Calculations on K2TaNbO6 in R3m with LDA yield a cell volume per atom of 12.4 Å^3/atom.
Calculations on MgCdZnO3 in P3m1 (+1% biaxial strain in the (11-20) plane) with PBEsol (remark: doubtful) yield a static dielectric constant ε0 of 19.7.
With HSE03, we obtain for Ca2SbTaO6 in I4/m a theoretical band-gap energy of 2.44 eV.
With PBEsol, we obtain for Pb2HfTiO6 in I4mm (pressure: 5 GPa) a lowest q = 0 optical phonon frequency ν_opt (minus sign if imaginary) of -69.16 cm-1, a ⟨ε∞⟩ of 7.027, a static refractive index n(0) averaged over directions of 2.651 and an optical birefringence (extraordinary minus ordinary) of -0.050.
Calculations on strontium aluminum tantalate in P4/mmm ([100] axis strained uniaxially by +1%) with PET-MAD-S 1.6 (machine-learned potential) yield an E(ε) − E(0) of 1.126 meV/atom and an axial stress under uniaxial loading (tensile positive) of 2.986 GPa.
Calculations on GeSiO4 in Fmmm with HSE06@PBE yield a theoretical lowest direct bandgap of 6.100 eV.
Calculations on LiAlTi2O6 in P4/mmm with PBE yield an electron effective mass of 0.37 mₑ.
With PBEsol, we obtain for HfSnSiGeO8 in I-4m2 a hole effective mass mh* harmonically averaged over directions of 2.384 mₑ.
Calculations on Si3Ge5 in Cm (+0.5% isotropic strain within the (001) plane) with PET-OMat-S (machine-learned potential) yield a cell volume per atom of 22.6 Å^3/atom.
With PBE, we obtain for Rb2Sn2O5 in P4/mmm a lowest q = 0 optical phonon frequency ν_opt (minus sign if imaginary) of 82.19 cm-1.
Calculations on MoGeC2 in P3m1 ([0001] axis strained uniaxially by +4.5%) with PBEsol yield a cell volume per atom of 12.5 Å^3/atom.
Calculations on Mg4CdZnO6 in P2/m (pressure: 8 GPa) with PBEsol (remark: without LO-TO splitting) yield a top zone-centre optical mode of 642 cm-1.
Calculations on Cu2Sc2S3Se in C2 (uniaxial ε_[100] = -3%, ε⊥ = 0) with PBEsol yield an E(ε) − E(0) of 5.535 meV/atom.
With PET-MAD-S 1.6+D3(BJ) (machine-learned potential), we obtain for TaNbO5 in Pm (pressure: 1.5 GPa) a cell volume per atom of 13.6 Å^3/atom.
Calculations on InScAl4N6 in Cm with PBEsol yield a hole effective mass mh* harmonically averaged over directions of 1.305 mₑ.
Calculations on Li2PtIn in F-43m with r2SCAN yield a near-Fermi-level density of states (DOS, window half-width ≈ 0.2 eV) of 0.339 states/eV per atom and an average electron speed at the Fermi level of 9.200 10⁵ m/s.
Calculations on NbCoCu in Imma ([001] axis strained uniaxially by -1.2%) with PET-OMat-S (machine-learned potential) yield a cell volume per atom of 13.3 Å^3/atom.
Experiment gives unstrained MgSiN2 (Pna21) a band gap of 5.6 eV (X-ray emission and absorption). Calculations on magnesium silicon nitride in P3m1 ((0001) plane strained biaxially by +1.5%, remaining dimensions unchanged) with HSE06 yield a theoretical band-gap energy of 2.53 eV.
Calculations on Ag2Li3F5 in I4/mmm (pressure: 6 GPa) with PBE (remark: doubtful) yield a near-Fermi-level density of states (DOS, window half-width ≈ 0.2 eV) of 0.210 states/eV per atom.
With rVV10, we obtain for PdNiSi in P-62m a theoretical band-gap energy of 0.00 eV.
Calculations on YAgOSe in R3m (pressure: 12 GPa) with r2SCAN yield a theoretical band-gap energy of 1.14 eV.
Calculations on TaC2 in P6/mmm with SCAN yield a near-Fermi-level density of states (DOS, window half-width ≈ 0.2 eV) of 0.424 states/eV per atom and an average electron speed at the Fermi level of 8.114 10⁵ m/s.
Calculations on FePt2Ni in P4/mmm with PBE (remark: doubtful) yield an average electron speed at the Fermi level of 3.219 10⁵ m/s.
Calculations on CuAl3 in Pm-3m with PET-OMat-S (machine-learned potential) yield a cell volume per atom of 15.0 Å^3/atom.